Formula, Space group, Case, Functional, Remark, Result
the aqueous cleavage of the Si-N bond of Si(NHSiH3)(OH)2-NHSiH3 (a cluster model of silicon nitride) by water (helped by NH3), -, "3 further explicit waters, etchant at 1 mol/L, associative path", ωB97M-V/C-PCM//B3LYP-D4, this method missed its lab check, "Gibbs energy of the reactant complex relative to the separated reactants (25 °C) 26.7 kJ/mol; Gibbs energy of the first transition state relative to the separated reactants (Si-O forms and H transfer, 25 °C) 62.2 kJ/mol; Gibbs energy of the first intermediate relative to the separated reactants (adduct, 25 °C) 56.8 kJ/mol; Gibbs energy of the second transition state relative to the separated reactants (H transfer, 25 °C) 73.4 kJ/mol; Gibbs energy of the second intermediate relative to the separated reactants (adduct, 25 °C) 38.4 kJ/mol; Gibbs energy of the product complex relative to the separated reactants (25 °C) -2.4 kJ/mol"
HfZrO4, Pc, "Al on Zr's site next to N on O's site, polar orthorhombic phase, Hf and Zr in alternate (001) planes, charge +3, spin 1/2, on the O site with 1 Hf and 2 Zr at a mean 2.11 Å, about C1 symmetry, nucleus: N with 2 O at 1.32 to 1.35 Å and 1 Al at 1.94 Å, part of the defect and with the most spin", DD-PBE0 on HSE06 geometries, -, isotropic ¹⁴N hyperfine coupling a 41.1 MHz; axial ¹⁴N hyperfine coupling b (A∥ = a + 2b) 34.9 MHz; quadrupole coupling eQVzz/h of ¹⁴N 4.80 MHz; net spin on the atom (in its Voronoi cell) 0.573 electrons
gas-phase ligand-exchange reaction Pt(CH₂CHCH₂)₂ + Si₂H₆ → PtH(CH₂CHCH₂) + CH₂CHCH₂SiH₂SiH₃, -, -, r²SCAN-D4//ωB97X-D3(BJ), not checked against measurements; a lower saddle may exist, "transition-state enthalpy at 298 K (relative to the separated reactants, singlet path, step 1 of 2) 19.5 kJ/mol"
diffusion of the pair of substitutional S and a vacancy on Al sites in bulk Al3Sc, -, -, rev-vdW-DF2, the same calculation in r2SCAN missed its lab check, migration barrier 1.24 eV
"V_O complex with 2 N replacing 2 neighboring O, near the a-HfO₂/a-InGaZn₄O₇ interface", -, distance from interface 1 into the amorphous InGaZn₄O₇: 0.6 Å, HISS, one site in one model; involves a charge at which two N have bonded as N2 or its anion; the defect moves or rebonds away from this site; includes a wider rearrangement of the stack; an unsure charge correction; the same calculation in HSE06 missed its lab check, transition level above valence band of amorphous InGaZn4O7 (+6/+2) 2.18 eV
Si₂H₆* → SiH₃SiH₂* + H* on Mo(321) already carrying 5.4 × 10¹⁴ Si adatoms/cm², -, supercell area of 1.11 nm², harmonic transition-state theory on optB88-vdW//rev-vdW-DF2, the same calculation in rev-vdW-DF2 missed its lab check on clean surfaces' barriers; a bond is so stretched that an adsorbate may be little more than its pieces, "log10 of the backward rate constant in s⁻¹ (300 °C, per site at unit coverages) 5.3"
InSb (indium(III) antimonide), -, "Mnᵢ defect, at the chemical-potential limit giving the lowest formation energy, Δμ(Mn) = -0.21 eV (elemental reference)", r²SCAN+rVV10 with HSE06 band edges, an unsure finite-size correction; a lower state may be missing; not checked against measurements, formation energy with Fermi level at valence band top (charge +2) 0.41 eV; formation energy with Fermi level in mid gap 0.77 eV
WH₃Cl₃ + H₂ → WH₄Cl₂ + HCl (gas-phase protonolysis), -, -, transition-state theory with Eckart tunneling on ωB97M-V//ωB97X-D3(BJ), this method missed its lab check on rates; a lower saddle may exist, "log10 of the reaction probability per collision (100 °C, high-pressure limit) -20.8; log10 of the reaction probability per collision (200 °C, high-pressure limit) -17.0; log10 of the reaction probability per collision (300 °C, high-pressure limit) -14.6; log10 of the reaction probability per collision (400 °C, high-pressure limit) -12.8"